Calculated properties

When BaB2S4 (space group Cc, #9) is calculated with r2SCAN meta-GGA, the net spin moment is 0.00 μB/atom.
We ran perturbation theory (r²SCAN) on CuGa2AsTe2 (space group I-4m2) and found that its clamped-ion permittivity ε∞ used for AMSET transport calculations is 12.4.
We ran r2SCAN meta-GGA on Y2Ti2Co15 (space group R-3m, #166) and found that its ΔEf is -0.12 eV/atom.
When MnAl3 (space group P63/mmc) is calculated with r²SCAN+rVV10, the net spin moment is 0.64 μB/atom.
We ran r2SCAN meta-GGA on SrMg2N2 (space group P-3m1, #164) (temperature: 300) and found that its κL along the highest-κ direction at 300 K (r2SCAN, BTE) is 12.09 W m⁻¹ K⁻¹, its κL (avg., isotopically pure, 300 K, r2SCAN-BTE) is 10.90 W m⁻¹ K⁻¹, its Γ_4ph/Γ_total of heat-carrying phonons at 300 K (r2SCAN, BTE) is 6.3 %, its Λ50 at 300 K (phonon BTE, r2SCAN) is 46.0 nm, its κL along a at 300 K (BTE, r2SCAN) is 12.09 W m⁻¹ K⁻¹ and its lattice thermal conductivity along the b axis at 300 K (BTE, r2SCAN) is 12.09 W m⁻¹ K⁻¹.
We ran r2SCAN meta-GGA on TiMo7 (space group Im-3m) and found that its bulk elastic modulus is 254 GPa.
When Gd2Ru3Al (space group P63/mmc, #194) is calculated with r2SCAN meta-GGA, the net spin moment is 2.04 μB/atom.
When the (21-1) facet of Pd3AgBi (space group P21/m, #11) is calculated with DFT (PBEsol), the workfunction is 4.65 eV.
We ran r²SCAN+U+rVV10 on VOCl (space group Pmmn, #59) and found that its ΔEf is -2.10 eV/atom. In experiments on VOCl (Pmmn), the formation enthalpy is -138.4 kcal/mol (298 K).
We ran HSE06 hybrid DFT on Y4Al2O (space group I4/mmm, #139) and found that its theoretical band gap Eg is 0.00 eV.
When Hf2NbTc3 (space group P4/mmm, #123) is calculated with vdW-DF3-opt2, the ΔEf is -0.45 eV/atom.
We ran r²SCAN, Reuss's bound at 300 K on Pd2Zn (space group Pnma, #62) and found that its BR (300 K, r2SCAN) is 154.4 GPa.